{"compound": "Ir₇Mg", "space_group": "Fm3̄m, no. 225", "method": "r²SCAN", "bulk modulus K [GPa]": 323}
{"compound": "BiTeSe₄(100)", "space_group": "P2/m, no. 10", "method": "r2SCAN+D3", "surface energy σ [J/m2]": 0.2}
{"compound": "AlPt₂Y₆", "space_group": "Immm, no. 71", "method": "r²SCAN", "modulus of rigidity (G) [GPa]": 29, "Young's modulus E [GPa]": 76}
{"compound": "Ga₇CuLa₈O₂₄", "space_group": "P1̄, no. 2", "method": "HSE", "theoretical band gap [eV]": 2.8}
{"compound": "stannite ZnCu₂SiTe₄", "measured": "band gap 1.47 eV (tetragonal)", "method": "HSE", "theoretical band gap [eV]": 1.1}
{"compound": "Cu2SnSeS2", "space_group": "Imm2", "method": "r2SCAN+rVV10", "theoretical band gap [eV]": 0.0}
{"compound": "Co2AlGe", "space_group": "Fm-3m", "system": "(110) surface", "method": "BEEF-vdW, on RPBE's structures", "O adsorption energy (BEEF-vdW) [eV]": -0.49}
{"compound": "CrSi₂₈C₃", "space_group": "I4̄3m, no. 217", "method": "B3LYP", "maximum atomic magnetic moment μ_max [μB]": 3.11, "μ_0M_s [T]": 0.00}
{"compound": "Ga₂Sr₃O₆", "space_group": "R3̄c, no. 167", "method": "HSE", "theoretical direct gap E_g^dir [eV]": 4.57, "theoretical E_g^SOC [eV]": 4.57, "density [g/cc]": 4.65, "ΔE vs. competing phases [meV per atom]": 20}
{"compound": "Mn₂LaBa₃O₈", "space_group": "Amm2, no. 38", "method": "r²SCAN", "modulus of rigidity (G) [GPa]": 58, "Young's modulus E [GPa]": 150}
{"compound": "InY₃N", "space_group": "Pm3̄m, no. 221", "method": "r²SCAN", "modulus of rigidity (G) [GPa]": 70, "Young's modulus E [GPa]": 167}
{"compound": "ZnCuSc(102)", "space_group": "Amm2, no. 38", "method": "r²SCAN", "surface energy σ [J/m2]": 1.6}
{"compound": "Ti₃HfBa₄O₁₂", "space_group": "I4mm, no. 107", "method": "HSE", "ΔE_f [eV atom⁻¹]": -3.3}
{"compound": "Al₂Pt₂La", "space_group": "I4/mmm, no. 139", "method": "r²SCAN", "ΔE_f [eV atom⁻¹]": -1.2}
{"compound": "CuNb", "space_group": "P4/nmm, no. 129", "method": "r2SCAN+rVV10", "⟨γ⟩_Wulff [J/m2]": 2.362, "ECS flatness": 1.01, "elongation of the equilibrium morphology": 1, "sphericity Ψ of the equilibrium particle shape": 0.97, "ΔE_f (5 nm particle) [eV atom⁻¹]": 0.438}
{"compound": "Pt₆MnCr(111)", "space_group": "P4/mmm, no. 123", "method": "r²SCAN", "surface energy σ [J/m2]": 2.0}